First-principles data

Within PBEsol, orthorhombic Y$_2$CoRu$_3$P$_4$ (C222, no. 21) (+2% biaxial strain in the (001) plane, other dimensions held) is found to have a lowest optical phonon at the zone centre (negative if imaginary) of 92.66 cm⁻¹. Within r2SCAN, trigonal Sr$_3$Ga$_3$Ge$_2$SbO$_{14}$ (P321, no. 150) (-1.5% biaxial strain in the (0001) plane) is found to have a lowest optical phonon at the zone centre (negative if imaginary) of 46.76 cm⁻¹, a mean electronic relative permittivity of 3.265, a long-wavelength refractive index (mean over directions) of 1.807 and a birefringence (extraordinary less ordinary index) of 0.041.